Task: estimate the r2SCAN meta-GGA result for Ga on the Al site (Ga_Al) (site 3 of 4) in Al7Cu3Ru4 [P4/mmm] (7.14% Ga).
Answer: a 3.045 Å, lattice constant c 19.87 Å, average distance from the dopant site to its 14 nearest neighbors 2.748 Å and ΔV/V (per-atom volumes) -0.028 %

Task: estimate the r2SCAN meta-GGA result for FeW3B3 [Cmcm].
Answer: a 3.160 Å, cell parameter along the b axis 8.450 Å and lattice constant c 10.74 Å

Task: estimate the DFT (PBEsol) result for Zn on the Pd site (Zn_Pd) (site 3 of 4) in AgPd9Zr2 [P4/mmm] (1 in 18).
Answer: a 3.990 Å, lattice constant c 11.66 Å, average distance from the dopant site to its 12 nearest neighbors 2.762 Å and ΔV/V (per-atom volumes) -0.043 %

Q: What does r2SCAN+D3(BJ) give for Al substituting for Ta in TaS2 [R-3m] (1 in 8)?
A: The a is 3.387 Å, the lattice constant c is 35.64 Å, the average distance from the dopant site to its 6 nearest neighbors is 2.401 Å and the ΔV/V (per-atom volumes) is 0.358 %.